First-principles data

Compound, Symmetry, Case, Theory, Theoretical band gap [eV]
Rb₂AuNiF₆, Fm3̄m, in the unit cell of Rb₂AgNiF₆, DFT-r2SCAN, 0.00
Li₂HgGeS₂Se₂, Fmm2, -, GLLB-SC, 2.31
Ga₂SiSe, Pmm2, -, DFT-PBEsol, 0.22
Ge₂Sb₂Se₅, Cm, +1.5% axial strain in the [100] direction, evGW0@r2SCAN, 0.22